Computed values

At the optB88-vdW//rev-vdW-DF2 level, Ni(CO)$_{3}$ adsorbed on NiAl(110) exposing both Al and Ni atoms (remark: the same calculation in rev-vdW-DF2 missed its lab check) shows an E$_{form}$ using solid Ni and CH$_{4}$, H$_{2}$O and H$_{2}$ gases as references of 4.31 eV.
According to PBE0-D3(BJ)/SMD//B3LYP-D4 with 12 explicit outer waters, the aqueous half-reaction [Cu(C3H5NO2S)(H2O)3] + e⁻ ⇌ [Cu(C3H5NO2S)(H2O)]⁻ + 2 H2O (ligand, in any protonation state: L-cysteinate) (remark: the method's mean absolute error on like measurements is 0.19 V) has an E⁰ vs. standard hydrogen electrode of -0.17 V.
According to RPBE + transition-state theory with r2SCAN vibrations, OsAl in Pm-3m (stoichiometric crystal) (remark: the same calculation in r2SCAN missed its lab check on diffusion in compounds; uses lower magnetic states in which it wasn't relaxed; a lower path may exist) has an Arrhenius activation energy of the Al net-transport diffusion coefficient (not the tracer one) at 300 °C of 4.85 eV, a log10 of the mass-transport (non-tracer) diffusion coefficient of Al in cm²/s at 100 °C of -63.9, a log10 of the mass-transport (non-tracer) diffusion coefficient of Al in cm²/s at 300 °C of -41.1 and a log10 of the mass-transport (non-tracer) diffusion coefficient of Al in cm²/s at 400 °C of -34.8.
According to r2SCAN + Boltzmann transport with a constant mean free path, Lu8Te in P-62m (r2SCAN structure) (remark: this method missed its lab check; so anisotropic that a polycrystal's value can lie far from the mean) has an apparent carrier concentration from the magnitude of the mean Hall coefficient at 295 K of 2.85 ×10²² cm⁻³ and a 295 K Hall mobility per nm of MFP of 0.987 cm²/Vs.
At the r2SCAN+rVV10 level, wurtzite AlN with Be on 25% of the cation sites and Ti on 25% of the cation sites (stress-free, one quasi-random Al24Be12Ti12N48 cell) (remark: this method missed its lab check) shows an ordinary component of the high-frequency dielectric tensor, E ⊥ c of 5.55 and an ε$_{zz}$^∞ (z ∥ c) of 5.94.
At the r2SCAN+rVV10 level, the etch step SF6(g) → 5 F (each on 3 Nb) + SF (on 3 Nb) (SF6 breaking its S-F bond) on bare niobium (110) facet (surface unit cell of 1.23 nm²) shows a change in zero-point energy from the adsorbed state to the transition state of -0.06 eV, a ZPVE correction to the saddle-point energy relative to isolated reactants of -0.06 eV, a change in zero-point energy on adsorption, before reaction of -0.01 eV and a ΔZPE of reaction (separated reactants → product) of -0.21 eV.
According to ωB97M-V//ωB97X-D3(BJ), the gas-phase dissociation GaMe2(NSi2H6)⁻ → GaMe(NSi2H6) + CH3⁻ (remark: not checked against measurements) has an energy change on dissociation at 0 K of 3.54 eV.
At the ωB97M-V//ωB97X-D3(BJ) level, the gas-phase dissociation SiOF(OH)⁻ → SiF(OH)⁻ + O (remark: not checked against measurements) shows an energy change on dissociation at 0 K of 6.48 eV.
According to optB88-vdW//r2SCAN+rVV10, the reaction O-H* + Hf(NMe2)4 → O-Hf(NMe2)3* + HNMe2 (Hf(NMe2)4 = tetrakis(dimethylamido)hafnium) at a full inhibitor layer of bis(dimethylamino)dimethylsilane (bound by SiMe2(NMe2)2 + 2 H* → SiC4H13N* + C2H7N; 2.0 per nm²), less one molecule per cell, on amorphous WO3 with 4.1 OH per nm² (a model of tungsten's native oxide) (1.46 nm² cell) (remark: not checked against measurements; from a constrained structure, not a true saddle; one patch of a glass that a learned potential made; the true top may be higher) has an apparent activation energy relative to the separated reactants of -0.23 eV, an activation barrier from the adsorbed state of 0.98 eV and an increase in TS energy caused by the inhibitor, relative to the uninhibited surface, each at its best site of 1.23 eV.
At the r2SCAN level, the O atom (of those within 4 Å) whose 1s level changes most at an O vacancy holding two H (charge 0) in a-InGaZnO (In:Ga:Zn = 2:1:2) (remark: such values missed their lab check; a learned potential made the glass; some sites include a lasting rearrangement of the glass) shows a mean magnitude of the ¹⁷O quadrupolar coupling constant C_Q over 4 sites of 3.13 MHz, a lowest absolute value of C_Q(¹⁷O) across 4 sites of 2.49 MHz, a highest absolute value of C_Q(¹⁷O) across 4 sites of 3.69 MHz and a ¹⁷O NQCC (C_Q) magnitude scatter (1σ, N = 4 sites) of 0.53 MHz.
At the HISS level, oxygen vacancy near the interface of (0001)-oriented Al$_{0.25}$Ga$_{0.75}$N with Al$_{2}$O$_{3}$ (3.0 Å into amorphous Al$_{2}$O$_{3}$ from interface 1 (Ga face, (0001), of Al$_{0.25}$Ga$_{0.75}$N), site bonded to 4 Al) (remark: one site in one model; the same calculation in HSE06 missed its lab check) shows a (+1/0) charge transition level above the VBM of Al$_{0.25}$Ga$_{0.75}$N of 4.00 eV.
At the r2SCAN level, a Ti vacancy in a stack of monoclinic ZrO2(010) between TiN(001) electrodes with 5.5 more O per nm² (interface 1, electrode-side interfacial plane, coordination 5 N + 1 O, 9.2×10^13 cm^-2) (remark: one site in one model; only its sign was checked against measurements) shows an electron Schottky barrier shift (positive if the effective work function rises) of -0.01 eV.
According to ωB97X-D3(BJ), the reactant complex of the gas-phase abstraction Ir(EtCp)(cod) + CH3 → Ir(cyclo[C(CH2CH2)CHCHCHCH])(cod) + CH4 (doublet; cod: 1,5-cyclooctadiene) has an interatomic distance R(C-H) for the bond cleaved during the reaction of 1.10 angstrom, a Mayer bond order for the carbon–hydrogen bond that undergoes cleavage in the reaction of 0.97, a r(C–H) for the bond made in the reaction of 5.72 angstrom and a Mayer bond order (MBO) of the C–H bond created during the reaction of 0.00.
At the HSE06 on r2SCAN+rVV10 geometries level, an antiparallel bilayer of GaSe-type AlS on H-MoTe2 in AbA BaaB stacking (sites labeled bottom to top, uppercase for anions and lowercase for cations, strained to the same lattice parameter) (remark: not checked against measurements) shows a VBM at K relative to the vacuum level above of -5.182 eV, a layer 1 character of the valence-band maximum (bottom layer = 1) of 100 %, a layer 2 character of the valence-band maximum (bottom layer = 1) of 0.00 %, an E$_{CBM}$(M) − E$_{vac}$ (top side) of -3.945 eV, a layer-projected weight of the conduction band minimum (CBM) on layer 1 from the bottom of 3 % and a layer-projected weight of the conduction band minimum (CBM) on layer 2 from the bottom of 97 %.
At the HSE06 level, tetragonal (P42/nmc) ZrO$_{2}$ co-doped with Al on 6.25% and Ge on 3.12% of the cation sites, with compensating vacancies on 1.56% of the O sites (σ = 0, single SQS configuration, Zr$_{29}$Al$_{2}$GeO$_{63}$) (remark: not checked against measurements; the tetragonal cell is distorted, and is tetragonal only on average) shows a calculated E$_{g}$ (counting any defect levels) of 5.6 eV.
At the r2SCAN+rVV10 level, a freestanding (-111)-oriented monoclinic HfO$_{2}$ (P21/c) thin film with a thickness of 6 cation layers (bare slab, 1 Ca_Hf + 1 V_O per 44 Å² cell, Ca in the middle layers) (remark: not checked against measurements; the k-mesh can miss a band edge) shows an E$_{vac}$ − E$_{VBM}$ at the surface with the higher E$_{vac}$ of 6.85 eV, an ionization energy (IE) on the side with the lower vacuum energy of 6.69 eV, an electron affinity of the surface with the higher vacuum level of 3.38 eV, a depth of the conduction band minimum below the lower of the two surface vacuum levels of 3.22 eV and a calculated E$_{g}$ (counting any surface states) of 3.5 eV.
At the r2SCAN+rVV10 with HSE06 band edges level, interstitial Cr in In4AsP3 in P-43m (an ordered alloy) (remark: a lower state may be missing; less sure for a partly filled d or f shell; a charge may not be stable) shows an E(2+/1+) - E$_{VBM}$ of 0.11 eV and an E$_{CBM}$ - E(2+/1+) of 1.03 eV.
At the transition-state theory on ωB97M-V//r2SCAN+rVV10 level, the reaction O-H* + HfCp(OMe)3 → O-Hf(C5H5)(OMe)2* + MeOH (HfCp(OMe)3 = (cyclopentadienyl)trimethoxohafnium) on OH-terminated amorphous SiO$_{2}$ (4.1 OH nm⁻²) (at a gas pressure of 10 Pa, in a 1.45 nm² simulation cell) (remark: not checked against measurements; one patch of a glass that a learned potential made; the slab has a lower form) shows an Arrhenius activation energy of the gaseous product's desorption step, 250 °C of 0.54 eV and a common logarithm of k$_{des}$ in s⁻¹ for the volatile product at 250 °C of 11.8.
At the DD-PBE0 on HSE06 geometries level, a titanium interstitial (Ti$_{i}$) in diamond cubic elemental silicon in Fd-3m (charge +2, spin 1, about C3v symmetry, nucleus: Si with 4 Si at 2.34 to 2.36 Å, 4.82 Å from the atom with the most spin, mean of 3 alike) shows a ∫(ρ↑ − ρ↓) dV over the atom's Voronoi cell of 0.011 electrons.
At the r2SCAN ΔSCF level, a hydrogen–vacancy defect pair (H$_{i}$–V$_{F}$) in calcium difluoride (CaF$_{2}$) in Fm-3m (charge 0, atom: Ca with 1 H at 2.35 Å and 7 F at 2.35 to 2.36 Å, 2.4 Å from the defect) (remark: such values missed their lab check, which had only other elements; the H fills the vacancy) shows a Ca 2p binding energy shift with respect to the pristine bulk of -0.27 eV, a Ca 2p BE shift due to initial-state effects, relative to the perfect lattice of -0.04 eV and a ΔE$_{B}$(Ca 2p) due to final-state effects (vs. the pristine host) of -0.23 eV.
At the ωB97M-V/SMD//B3LYP-D4 with no outer waters level, [Ru(NH$_{3}$)$_{4}$(H$_{2}$O)$_{2}$]³⁺ in aqueous solution (octahedrally coordinated, doublet spin state) shows a partial charge on Ru from IAO population analysis of 1.28 e, a mean IAO charge per ammine ligand of 0.32 e, a mean q$_{IAO}$ per H₂O ligand of 0.23 e, a charge of the most positive hydrogen atom in the intrinsic atomic orbital basis of 0.452 e and a Ru spin population of 0.98.
According to HSE06 ΔSCF on r2SCAN geometries, a fluorine–tin defect pair (F$_{i}$–Sn$_{Ga}$) in indium gallium zinc oxide (InGaZnO$_{4}$) in P2/m (Ga and Zn ordered in rows, charge 0, atom: O with 1 Ga at 1.91 Å, 2 Zn at 2.04 to 2.05 Å and 1 Sn at 2.14 Å, 2.1 Å from the defect) (remark: such values missed their lab check) has an oxygen 1s core-electron binding energy minus its value at the same site in the defect-free lattice of 0.43 eV and a ΔE$_{B}$(O 1s) relative to the perfect-crystal O site average of 0.49 eV.
At the transition-state theory on optB88-vdW//r2SCAN+rVV10 level, the reaction Hf(NMe2)4 → C8H23HfN4* + H* (by C-H scission; Hf(NMe2)4 = tetrakis(dimethylamido)hafnium) at a full inhibitor layer of butanal (bound by butanal → C4H7O* + ½ H2; 3.8 per nm²), less one molecule per cell, on clean (0001) surface of ruthenium (at a gas pressure of 10 Pa, in a 1.57 nm² simulation cell) (remark: not checked against measurements; assumes that the H is carried off; with estimated vibrations) shows a log10 of the net turnover frequency in s⁻¹ at 150 °C, neglecting competing reactions of -0.4, a log10 of the net turnover frequency in s⁻¹ at 250 °C, neglecting competing reactions of -1.6 and a log10 of the net turnover frequency in s⁻¹ at 350 °C, neglecting competing reactions of -2.4.
At the LDA on r2SCAN+rVV10 geometries level, the Fe-for-Li substitution at a (11-20)-plane 180° domain wall in the R3c phase of LiNbO$_{3}$ (on the Y wall with the defect in charge state +2 at (0.25, 0.25, 0.25) of the paraelectric parent's rhombohedral cell, one defect every 82 Å² of wall) (remark: not checked against measurements; uncorrected for its images' field, which can attract the wall) shows an E$_{a}$ for the wall step through the defect, easier direction of 0.631 eV, an E$_{b}$ (wall step through the defect, harder direction) of 0.678 eV, an overall barrier to wall passage through the defect, lower-barrier direction of 0.680 eV and an overall activation energy for the domain wall to cross the defect, harder direction of 0.711 eV.
According to binary-encounter-Bethe (BEB) theory on Hartree-Fock orbitals with an ωB97M-V threshold, gaseous [InF3]2 (name: indium trifluoride dimer) (remark: not checked against measurements; its ionization threshold is unsure) has a rate coefficient for ionization by electron impact (Maxwell–Boltzmann distribution, k_BT_e = 2 eV) of 2.1e-17 m³/s, a rate coefficient for ionization by electron impact (Maxwell–Boltzmann distribution, k_BT_e = 3 eV) of 3.9e-16 m³/s, a rate coefficient for ionization by electron impact (Maxwell–Boltzmann distribution, k_BT_e = 5 eV) of 4.9e-15 m³/s and a rate coefficient for ionization by electron impact (Maxwell–Boltzmann distribution, k_BT_e = 10 eV) of 4.3e-14 m³/s.
At the harmonic transition-state theory on r2SCAN+rVV10//rev-vdW-DF2 level, the reaction CHCHCH* → CHCHC* + H* on Al-terminated RuAl(100) (remark: the same calculation in rev-vdW-DF2 missed its lab check on barriers) shows a log10 of the forward rate constant in s⁻¹ at 200 °C of -2.5, a log10 of the forward rate constant in s⁻¹ at 300 °C of 0.2, a log10 of the forward rate constant in s⁻¹ at 400 °C of 2.1 and a log₁₀(k_−1/s⁻¹), reverse step, per site with θ = 1 for each reacting adsorbate, T = 300 °C of 7.7.
According to LAK + Boltzmann transport with a constant relaxation time, Heusler AlHfNi$_{2}$ (at the r2SCAN equilibrium geometry) (remark: the same calculation in r2SCAN missed its lab check on Hall coefficients for a constant mean free path; the mean Hall coefficient's sign depends on the scattering that is assumed) has an ordinary low-field Hall coefficient R$_{H}$ at 295 K (negative for electrons) of 0.245 ×10⁻¹⁰ m³/C.
According to rev-vdW-DF2 on r2SCAN+rVV10 geometries, one Sb atom on free-standing monolayer 1T-ZrS2 with two S vacancies, one in each face and as close as they can be (remark: not checked against measurements; may not be converged; the empty opening is metastable; leaving the opening costs more) has a penetration barrier through the sheet from the landing site of 1.53 eV.
At the RPBE level, alpha-lanthanum carbide shows an a-axis lattice constant of 3.993 angstrom and a unit-cell parameter c of 6.607 angstrom. When LaC2 (I4/mmm) is measured, a = 3.934, c = 6.572 Å (CaC2 type, 297 K, neutron diffraction).
According to r2SCAN+rVV10//rev-vdW-DF2, CH$_{3}$CHCH$_{2}$* ⟶ CH$_{2}$CHCH$_{2}$* + H* at the Si-terminated (011) facet of IrSi (lattice constants b < a < c) (remark: the same calculation in rev-vdW-DF2 missed its lab check) has an E$_{a}$ from the adsorbed reactant of 0.77 eV and an E$_{TS}$ relative to the gas-phase reactant of -0.67 eV.
According to r2SCAN+rVV10, a freestanding (-111)-oriented monoclinic HfO$_{2}$ (P21/c) thin film with a thickness of 5 cation layers (adsorbate density 4 H$_{2}$O/44 Å² on each face) (remark: not checked against measurements; some molecules are loosely bound and turn easily; sensitive to the arrangement of H) has an average Bader charge on the cations of cation plane 1, counting from the surface of higher vacuum energy of 2.66 e, an average Bader charge on the cations of cation plane 2, counting from the surface of higher vacuum energy of 2.66 e, an average Bader charge on the cations of cation plane 3, counting from the surface of higher vacuum energy of 2.66 e, an average Bader charge on the cations of cation plane 4, counting from the surface of higher vacuum energy of 2.65 e and an average Bader charge on the cations of cation plane 5, counting from the surface of higher vacuum energy of 2.66 e.
At the HSE06 + transition-state theory with r2SCAN prefactors level, interstitial H in a non-crystalline In-Ga-Zn mixed oxide (In:Ga:Zn = 1:1:2 by moles of metal) (sample #1, 162 atoms) (remark: a learned potential made the glass; the activation energy is too high, to judge by measurements) shows a base-10 logarithm of the defect diffusivity in cm²/s at 100 °C in the +1 charge state of -17.9, a base-10 logarithm of the defect diffusivity in cm²/s at 200 °C in the +1 charge state of -14.4, a base-10 logarithm of the defect diffusivity in cm²/s at 300 °C in the +1 charge state of -12.1 and a base-10 logarithm of the defect diffusivity in cm²/s at 400 °C in the +1 charge state of -10.6.